1. SiCl4 on α-cristobalite SiO2(101) with 4.9 Si-CH3/nm², molecularly adsorbed at 0.61 per nm²: r2SCAN+rVV10 (remark: not checked against measurements) ΔE_ads (negative means binding) -0.29 eV
2. hydroxylated monoclinic HfO2(-111) with 2.3 terminal OH, 2.3 bridging OH and 2.3 H2O per nm², with SiCl4 adsorbed, molecularly adsorbed at 0.76 per nm²: RPA@PBEsol//r2SCAN+rVV10 (remark: not checked against measurements; at best metastable, as a reacted form is lower in r2SCAN+rVV10; a bond of the surface opens) ΔE_ads (negative means binding) -1.04 eV
3. MeOH adsorbed on Si(100)-(2×1), with one Cl on each dimer atom, coverage 0.85 per nm², intact: HSE06-D3//r2SCAN+rVV10 (remark: not checked against measurements) ΔE_ads (negative means binding) -0.19 eV
4. NO adsorbate on a hydroxylated α-Al2O3(0001) surface with a bridging OH coverage of 15.3 per nm², molecularly adsorbed at 0.73 per nm²: rev-vdW-DF2//r2SCAN+rVV10 (remark: not checked against measurements) ΔE_ads (negative means binding) -0.29 eV
5. benzotriazole adsorbed on Mo(110), with half a layer of O in threefold hollows (2×1), coverage 0.89 per nm², intact: vdW-DF2 (remark: not checked against measurements) ΔE_ads (negative means binding) -1.39 eV